Simulation summary

We ran HISS on the P-Mg pair (P_{C}–Mg_{Si}) in 4H-SiC (on the quasi-cubic site of C and the quasi-cubic site of Si, net spin 1 μB at charge 0 and 0 μB at charge -1) (remark: such values missed their lab check) and found that its E_em^vert (e⁻ capture, initial q = 0) is 2.05 eV, its E_opt (vertical), electron photoionization to the conduction band from charge -1 is 3.01 eV, its E_em for hole capture at q = -1 (vertical, if radiative) is 0.67 eV and its vertical photoionisation energy for hole release from charge state 0 is 1.63 eV. When the vacancy-La pair (V_{O}–La_{Zr}) in HfZrO4 (Pc, #7) (at an O site coordinated by 1 Hf and 2 Zr (mean distance 2.11 Å), magnetic moment 0 μB in charge state +1 and 1 μB in charge state 0) is calculated with hybrid DFT (HSE06) (remark: the host also self-traps holes; such energies were too low in their lab check), the E_em for hole capture at q = 0 (vertical, if radiative) is 2.84 eV and the vertical photoionisation energy for hole release from charge state +1 is 5.07 eV.